a single W adatom on W(110) with Ag in a quarter of its top layer
functional: PBEsol
remark: not checked against measurements; the added element's arrangement is assumed
adatom–surface atom exchange barrier, Eex: 1.951 eV

single adatom of Cu on Ta(110) with one quarter of its top-layer sites taken by Si
functional: r2SCAN+rVV10
remark: not checked against measurements; probably depends on the cell's size; the added element's arrangement is assumed
adatom–surface atom exchange barrier, Eex: 0.614 eV

isolated Cu atom adsorbed on Rh(111) covered by two pseudomorphic Co overlayers
functional: PBEsol
remark: not checked against measurements; the adatom is metastable, as it's lower once it enters or rearranges the surface; a lower route may have been missed; the added element's arrangement is assumed
adatom–surface atom exchange barrier, Eex: 0.546 eV

lone Ru ad-atom on Ir(110)
functional: r2SCAN+rVV10
remark: this method missed its lab check on barriers; functionals disagree on its spin; the slab's magnetism may be an artefact
adatom–surface atom exchange barrier, Eex: 1.128 eV

single adatom of Co on Al(111) with one quarter of its top-layer sites taken by Pt
functional: r2SCAN+rVV10
remark: not checked against measurements; a lower site may have been missed; the adatom is metastable, as it's lower once it enters or rearranges the surface; it may sink or react before it hops; functionals disagree on its spin; the added element's arrangement is assumed
adatom–surface atom exchange barrier, Eex: 0.038 eV